DFT results

1. Hg3Se2Cl2 (I2_13): r2SCAN+rVV10 formation energy -0.59 eV/atom
2. Bi2Sn3Te6 (R-3m): r2SCAN+rVV10 formation energy -0.28 eV/atom
3. CaZrP2 (R-3m): r²SCAN formation energy -1.48 eV/atom
4. NaCuHfSe3 (Pnma): r²SCAN formation energy -1.22 eV/atom